Calculated properties

r²SCAN gives Rb3Na2HgF9 (P-3m1) a resistivity–mean free path product along the worst axis of 223 ×10⁻¹⁶ Ω m² and a transport spin polarization Pt of -100 %.
r2SCAN+rVV10 predicts that CrTeS (P3m1) has a resistivity–mean free path product along the worst axis of 119 ×10⁻¹⁶ Ω m² and a transport spin polarization Pt of 5 %.
r2SCAN+rVV10 gives Na2ZrSnSe4 (P2/m) a resistivity–mean free path product along the worst axis of 854 ×10⁻¹⁶ Ω m².
r²SCAN gives La3Rh7As4 (C2/m) a resistivity–mean free path product along the worst axis of 29.8 ×10⁻¹⁶ Ω m².